Relaxed structures from a DFT study of the aqueous oxidation of the Ge-H bond of Ge(GeH3)2(OH)-H (a cluster model of germanium) by H2O2; 3 further explicit waters

They can include metastable forms and fragments. Learned potentials proposed many of the starting structures.

An intermediate (3 Ge, 16 H and 6 O atoms, singlet), relaxed in B3LYP-D4 in a continuum of water:
25
pbc="F F F"
O -1.232 -1.571 -1.14
Ge -0.57 -0.552 0.463
Ge -2.067 -1.594 2.081
Ge -1.212 1.617 -0.48
H 0.802 -1.215 0.238
O 1.179 -0.241 2.863
O 0.422 0.621 1.964
O 2.446 0.325 -1.784
O 0.492 -0.745 -2.877
O 2.294 1.528 0.403
H -2.144 -1.335 -1.369
H -3.533 -1.227 1.755
H -1.959 -3.135 2.041
H -1.776 -1.133 3.527
H -0.3 2.035 -1.652
H -2.652 1.503 -1.035
H -1.199 2.762 0.556
H 0.518 -0.471 3.54
H 1.569 1.208 1.044
H 3.106 -0.376 -1.651
H 1.562 -0.126 -2.201
H 0.062 -0.09 -3.448
H -0.236 -1.079 -2.237
H 2.119 2.471 0.255
H 2.309 0.818 -0.854

An intermediate (3 Ge, 16 H and 6 O atoms, singlet), relaxed in B3LYP-D4 in a continuum of water:
25
pbc="F F F"
O -2.179 2.089 -2.52
Ge -1.04 1.279 -1.232
Ge -2.474 -0.595 -0.643
Ge 1.001 0.878 -2.51
H -0.941 2.418 -0.189
O 0.833 -0.938 0.419
O 0.325 0.417 0.632
O -0.872 0.347 3.008
O 3.351 -0.613 0.241
O 0.019 -2.144 2.48
H -1.757 2.875 -2.899
H -2.971 -0.472 0.812
H -3.712 -0.655 -1.568
H -1.722 -1.934 -0.776
H 1.275 -0.632 -2.672
H 0.889 1.487 -3.927
H 2.234 1.504 -1.82
H 1.859 -0.841 0.399
H -0.417 0.468 2.12
H -0.413 -1.346 2.884
H -0.328 0.833 3.645
H 3.466 0.062 -0.45
H 3.743 -0.223 1.039
H 0.535 -1.503 1.25
H -0.703 -2.76 2.274
